Crystal & Space group & System & Functional & Result \\
\hline
RaBaBr4 & P4/mmm & - & HSE06 & calculated bandgap 5.62 eV \\
Ta$_4$Ir$_3$Pd & P4/mmm & - & r²SCAN & formation enthalpy -0.57 eV/atom \\
NiMnAl2O6 & R3 & - & r²SCAN+U & K$_0$ 233 GPa \\
OsInGa$_2$ & P2$_1$/c & - & HSE06 & calculated bandgap 1.00 eV \\
Cs$_2$Mn$_3$Te$_4$ & Ibam & compare: mixture & PBE against the same mixture & PBE energy relative to the mixture of competing phases -89 meV atom⁻¹ \\
Ba(OH)Cl·2H2O & Amm2 & - & r²SCAN+rVV10 & average volume per atom 13.2 Å3/atom \\
La₃IrI₃ & I4₁32, no. 214 & - & r²SCAN+rVV10 & ρ$_{calc}$ 6.64 g cm⁻³; atomization energy per atom 4.95 eV/atom \\
Li$_2$Sr$_4$Mg$_6$N$_7$ & P$\bar{3}$m1 & - & r²SCAN+rVV10 & formation enthalpy -0.76 eV/atom \\